Calculated properties

rev-vdW-DF2 run on SiBr3CH3(ads) on W(110) finished: shortest Br–W bond length between adsorbate and surface = 2.82 Å, intramolecular C–H bond length of the adsorbed species = 1.10 Å, intramolecular C–Si bond length of the adsorbed species = 1.86 Å, intramolecular Si–Br bond length of the adsorbed species = 2.28 Å